Within PBEsol (partly with r²SCAN force constants) + T-matrix and Boltzmann transport, the Mn$_{\mathrm{Si}}$ defect in 4H-SiC (1×10²⁰ defects per cm³ on Si k sites of the 4H polytype, -2 charge state, 5 unpaired electrons each, excluding scattering by free carriers, orientationally averaged) (remark: the same calculation in r2SCAN missed its lab check on dopants that give free carriers; the defect's scattering is probably a little low; leaves out scattering by the defect's spin or reorientation) is found to have a reduction of the lattice thermal conductivity at 300 K of 53 % and an added thermal resistivity at 300 K of 2.7 m K/kW.